Computed values

Within TASK, a (1 0 0)-oriented surface of high-temperature La2WO6 (d_slab = 11.0 Å) is found to have an electron affinity χ of 3.3 eV.
Pb2Sn4S3Se3 (P2/m) was studied in r2SCAN+rVV10, where its ΔHf equals -0.5 eV per atom.
A neutral P vacancy (site 2 of 3) in InAl4P5 (I-4m2) (50-atom cell, from the pure elements) was studied in r2SCAN, where its energy of formation equals 4.7 eV.
The (101) surface of VWSn (I4/mmm) (9.4 Å film) was studied in r2SCAN+SOC, where its WF equals 3.9 eV.
Within MACE-MPA-0 (machine-learned potential), NbTa5W3 (#44) is found to have a ΔHf of -0.1 eV per atom.
Cu2ZrSTe2 (#12) was studied in MACE-MPA-0 (machine-learned potential), where its Voigt–Reuss–Hill shear modulus equals 19.36 GPa, its Hill-averaged Young's modulus equals 49.37 GPa, its ν_VRH equals 0.275, its polycrystalline longitudinal elastic wave velocity vl equals 3.256 km s⁻¹, its transverse elastic wave velocity in the polycrystal equals 1.813 km s⁻¹ and its θD from elastic constants equals 209.1 K.
A (1 0 0)-oriented surface of GdRuSi (#129) (d_slab = 8.3 Å) was studied in r2SCAN (remark: doubtful: it includes the strain energy of another functional's geometry), where its specific surface energy equals 1.7 J/m².
Within HSE06, a (1 0 0)-oriented surface of rubidium tin trichloride (RbSnCl3) (#11) (d_slab = 5.5 Å) is found to have a specific surface energy of 0.1 J/m².
Within HSE06, CaAg2GeS4 (#23) is found to have an average volume per atom of 22 Å³ per atom.
Within optB86b-vdW, RuPtO4 (#14) is found to have a density of states N(E) averaged over approximately EF ± 0.4 eV of 0.488 states/eV per atom.
Within SevenNet-l3i5 (machine-learned potential), a neutral vacancy on the selenium sublattice (V_Se) in LiAgAl2Se4 (#82) (32-atom host supercell, chemical potentials taken from the elemental phases) is found to have an energy of formation of 3.4 eV.
Within r2SCAN+D3(BJ), Se substituting for S (site 1 of 2) in KIrS2 (R3m) (1 in 14) is found to have an energy of substitution of 0.5 eV.
A vanadium atom occupying a niobium lattice site (next to 2 Mo, 4 Nb and 8 Ti) in Ti5Nb5Mo2 (#12) (20% V-doped) was studied in HSE06, where its density of states N(E) averaged over approximately EF ± 0.4 eV equals 0.941 states/eV per atom.
P substituting for O (site 1 of 3) in YIrO5 (C2/c) (1 in 20) was studied in PBEsol, where its avg. dopant–NN distance (2 neighbors) equals 1.612 Å and its relative change in volume per atom equals -0.001 %.
Within r2SCAN, Ag2CdSnS3Se (Cm) is found to have a harmonic average of the effective mass of holes over crystal directions of 0.275 mₑ and a median photon energy hν for optical transitions of 4.822 eV.
A nanosheet of Pb2GeBr6 (#162) (1 monolayer) was studied in r2SCAN+rVV10, where its cleavage energy Ecl equals 0.2 J/m².
A (11-20)-oriented surface of In3Al2N4As (#160) (d_slab = 3.5 Å) was studied in PBEsol, where its specific surface energy equals 0.8 J/m².
Within r2SCAN, an iron atom occupying a cobalt lattice site (Fe_Co) (3-fold site) in CoAg (#164) (6.25% Fe-doped) (remark: doubtful: differences from other cells or methods may come from unequal k-meshes, smearings or other settings) is found to have a spin polarization around the Fermi energy of -53.10 % and a total spin magnetic moment of the cell of 31.53 μ_B.
A neutral Pd-on-Ag antisite (next to 8 Ba) in Ba6PdAg5 (C2/m) (36-atom cell, from the pure elements) was studied in HSE06 (remark: doubtful: it includes the strain energy of another functional's geometry), where its energy of formation equals -0.9 eV.
A (1 0 0)-oriented surface of Ag3AsSe4 (#31) (d_slab = 8.0 Å) was studied in PBEsol, where its specific surface energy equals 0.2 J/m².
A neutral Ni-on-Y antisite in YNi2Ga (P63/mmc) (32-atom cell) was studied in r2SCAN+rVV10, where its density of states N(E) averaged over approximately EF ± 0.4 eV equals 0.633 states/eV per atom.
Within r2SCAN+SOC, a niobium atom occupying a tungsten lattice site (Nb_W) in ordered W0.5Mo0.5Pd2 (#123) (1 out of 9) (remark: doubtful: it includes the strain energy of another functional's geometry) is found to have an energy of substitution of -1.0 eV.
The (001) surface of Zr4NbC4 (I4/m) (9.3 Å film) was studied in HSE06 (remark: doubtful: it includes the strain energy of another functional's geometry), where its specific surface energy equals 1.7 J/m².
Pt substituting for Au in Rb2AgAuH6 (I4/mmm) (1 in 4) was studied in HSE06, where its calculated maximum gap around the Fermi energy equals 2.586 eV and its calculated E_gap (HOMO-LUMO) equals 0.000 eV.